First-principles data

r²SCAN predicts that the Al_{Si} defect in NiSi [Pnma] (remark: not checked against measurements) has an Al impurity formation energy, referenced to bulk Al and bulk Si of -0.17 eV.
scalar-relativistic r2SCAN predicts that the Si–W pair (neutral atoms, isolated) (lowest of the calculated electronic states) has a HOMO energy at 1.2 Å of -3.53 eV, a HOMO energy at 1.3 Å of -3.91 eV, a HOMO energy at 1.4 Å of -4.43 eV, a HOMO energy at 1.5 Å of -4.71 eV, a HOMO energy at 1.6 Å of -4.51 eV and a HOMO energy at 1.8 Å of -4.40 eV.
transition-state theory on ωB97M-V//r2SCAN+rVV10 predicts that the reaction Si(OH)(OtBu)3 → C12H27O4Si* + H* (by O-H scission, opening one of the surface's Si-O bonds; Si(OH)(OtBu)3 = tris(tert-butoxy)(hydroxy)silane) on amorphous SiO2 with 4.1 OH per 100 Å² of surface (in-plane cell area 1.45 nm², pressure of the gas 10 Pa) (remark: r2SCAN+rVV10 missed its lab check on sticking probabilities; one patch of a glass that a learned potential made; the slab has a lower form) has an Arrhenius parameter Ea for the rate constant from the adsorbed state at 250 °C of 1.22 eV, a base-10 logarithm of the unimolecular rate constant from the adsorbed state in s⁻¹ at 250 °C of 0.8, a log10 of the reverse rate constant in s⁻¹ at 250 °C of 0.6 and a log10 of the forward rate per site in s⁻¹ at 250 °C, ignoring the reverse reaction of -0.6.
HSE06//r2SCAN+rVV10 gives OH-covered m-HfO2(001) with 7.6 nm⁻² bridge-bonded OH, after one-for-one F-for-OH exchange of 7.6 OH nm⁻² (1.05 nm^2 surface supercell) a valence band maximum of the slab relative to vacuum of -8.71 eV and a LUMO energy of the slab with respect to the vacuum level of -2.73 eV.
r2SCAN+rVV10 predicts that the reaction Cl* + H* → HCl(g) (recombinative desorption) at the two atoms of one dimer (Si-Cl and Si-H) on hydrogen-passivated (2×1) reconstruction of the silicon (001) surface, outside the reaction site (periodic surface cell, 2.36 nm²) (remark: this method missed its lab check on barriers; no saddle was found) has a reaction barrier of 3.07 eV.
LDA gives monoclinic (P21/c) ZrO2 with Zn on 3.12% of the cation sites and compensating vacancies on 1.56% of the O sites (clamped to the polar phase's (001) plane at -2% biaxial strain, in its own lowest orientation, one quasi-random Zr31ZnO63 cell) (remark: not checked against measurements) a mean static k value at fixed strain of 18.5, a static εzz at fixed strain, z along the film normal, the long axis along z and the twofold axis normal to z of 15.8, a mean optical dielectric constant of 5.29, a lowest principal clamped static permittivity ε^S of 15.6, an intermediate principal clamped static permittivity ε^S of 19.3 and a largest principal static dielectric constant at fixed strain of 20.5.
r2SCAN+rVV10//rev-vdW-DF2 predicts that NH(ads) on Ti5Si3(0001), mixed Si–Ti termination (cell cross-section 1.44 nm^2) (remark: not checked against measurements; run without spin, with rev-vdW-DF2's change with spin added) has an integral formation energy per adsorbate at 2.1 nm⁻², NH3(g)/H2(g) references of -1.97 eV, an integral formation energy per adsorbate at 4.2 nm⁻², NH3(g)/H2(g) references of -1.35 eV, an integral formation energy per adsorbate at 6.3 nm⁻², NH3(g)/H2(g) references of -1.08 eV, an integral formation energy per adsorbate at 8.3 nm⁻², NH3(g)/H2(g) references of -0.96 eV and an integral formation energy per adsorbate at 10.4 nm⁻², NH3(g)/H2(g) references of -0.80 eV.
ωB97M(2)//PBE0-D3(BJ) gives the gas-phase reaction Zr(NMe2)4 + NH3 → Zr(NH2)(NMe2)3 + HNMe2 (remark: not checked against measurements; the barrier from the reactants' complex may be much higher) an enthalpy of activation at 298 K (one step, relative to separated reactants) of 10.9 kJ/mol.
r2SCAN molecular dynamics gives one impact of a neutral 56 eV Ar atom on (0001) facet of a graphite crystal (incident along the normal, aimed at a point 0.1 Å from the highest C atom, on a line that passes 0.10 Å from C at the top and 1.36 Å from C at the top, slab at 0 K) (remark: one trajectory, not a mean) a maximum depth d_max of Ar below the topmost host atom (negative above it) of 0.35 angstrom and a projectile–C d_min over the whole run of 1.23 angstrom.
harmonic transition-state theory on r2SCAN+rVV10//rev-vdW-DF2 predicts that the CHCC* fragmentation step giving CH* + C2* on a CoSi2(110) slab with an Co/Si mixed termination (remark: the same calculation in rev-vdW-DF2 missed its lab check on barriers) has a log10 of the forward rate constant in s⁻¹ at 200 °C of -5.1, a log10 of the forward rate constant in s⁻¹ at 300 °C of -2.0, a log10 of the forward rate constant in s⁻¹ at 400 °C of 0.3 and a base-10 logarithm of the per-site reverse rate constant in s⁻¹ at 300 °C and unit coverages of 0.6.
r2SCAN on HSE06 geometries predicts that the Ga_{Sn} defect in cassiterite (SnO2) (q = 0, S = 1/2, approximately C_2v symmetry) has a N↑ − N↓ summed over all Ga atoms of -0.01 electrons, a N↑ − N↓ summed over all O atoms of 1.03 electrons and a N↑ − N↓ summed over all Sn atoms of -0.03 electrons.
GGA-PBEsol predicts that TiO2 in the rutile structure with Si occupying 1 of the Ti sites in 8 formula units (single-domain C2/m phase at 0 K, (001) thin film with -2% in-plane biaxial strain, axes as in undistorted rutile, a ≤ b, strain held fixed) (remark: the same calculation in r2SCAN+rVV10 missed its lab check; undoped rutile TiO2 comes out much too soft) has a Tr(ε_static)/3 of 97.1, a through-thickness static relative permittivity of 123, a static k-value in the a direction of 84.2, a static permittivity in the b direction of 84.2 and a static permittivity parallel to the c axis of 123.
r2SCAN+rVV10//rev-vdW-DF2 predicts that the reaction Ru(Me-amd)2* → Ru(CH3NC(CH2)NCH3)(Me-amd)* + H* on Ru(10-11) (Me-amd: N,N'-dimethylacetamidinate) (remark: the same calculation in rev-vdW-DF2 missed its lab check) has an activation energy from the adsorbed reactant of 0.19 eV.
transition-state theory on optB88-vdW//r2SCAN+rVV10 predicts that the reaction N-H* + Si2Cl6 → N-Si(SiCl3)Cl2* + HCl on amorphous Si3N4 with 4.3 NH2 and 4.3 NH per nm² (1.16 nm² cell, gas at 10 Pa) (remark: r2SCAN+rVV10 missed its lab check on sticking probabilities; includes a surface proton's move; its edge-sharing tetrahedra may be unusually reactive; one patch of a glass that a learned potential made; the slab has a lower form) has an Arrhenius parameter Ea for the rate constant from the adsorbed state at 250 °C of 0.64 eV and a base-10 logarithm of the unimolecular rate constant from the adsorbed state in s⁻¹ at 250 °C of 6.4.
CCSD(T)//ωB97X-D3(BJ) predicts that the gas-phase ion-pair formation e⁻ + InHMeCl → InHCl⁺ + CH3⁻ + e⁻ (remark: not checked against measurements) has a thermodynamic threshold energy at 0 K of 10.04 eV.
scalar-relativistic CCSD(T) predicts that the Rh–W pair (neutral atoms, isolated) (lowest state found, referenced to the free atoms) (remark: not checked against measurements; less sure, as one determinant describes the pair poorly) has a V(r = 1 Å) of 225.5 eV.